Simulation summary

With r²SCAN, we obtain for the Mn_Co-O_i pair in Co (space group Fm-3m) (108-site supercell, 1.84 Å apart, sharing 3 host neighbours, O beside 3 Co) a nearest O–Co separation of 1.80 Å.